r2SCAN+rVV10 predicts that the ligand transfer F* + HCOOH → HCOO* + HF, which hands HCOO to a top Ga atom (originally bonded to 3 F and 2 O) on fluorinated beta-Ga$_{2}$O$_{3}$(010), 11.6 F/nm² (1.37 nm^2 surface supercell) (remark: the product has a lower form; the surface is metastable, as it has a lower form) has a r(O–Ga) for the newly formed bond, product of 1.88 angstrom.
r2SCAN+rVV10 gives the reaction H2O(g) → OH* + H* (dissociative adsorption; OH goes to the Ga rest atom and H to the Ga adatom) at an adatom and the nearest rest atom (bare Ga and bare Ga) on clean GaN(0001) 2x2, Ga adatom model (periodic surface cell, 1.05 nm²) a r(O-Ga), bond formed, in the product geometry of 1.81 angstrom and a r(H-Ga), bond formed, in the product geometry of 1.83 angstrom.